Crystal; Case; Theory; Remark; avg. ICOHP (Ag–Ag back bonds, intact), before modification, surface Ag binding 2 added S [eV]; Mean ICOHP of the intact Ag–Ag back bonds after modification, for surface Ag bonded to 2 added S [eV]
Ag(111) slab, initially bare, with S surface coverage of 13.9 atoms per square nanometre; 0.86 nm² cell; r²SCAN+rVV10; "a rebuilt layer, which a real surface needn't reach; from a provisional projection"; -0.61; -0.49